First-principles data

monoclinic HfO2 in P21/c, S on O's site, on the O site with 3 Hf neighbours at a mean 2.08 Å, net spin 0 μB at charge +2 and 1 μB at charge +1 by DFT-r2SCAN (remark: it has rearranged away from the named sites; one charge is never the lowest (negative U); from an extrapolated curve; such barriers missed their lab check, and real ones can be far lower) -> classical capture barrier from the configuration-coordinate curves (electron capture at charge +2) 0.15 eV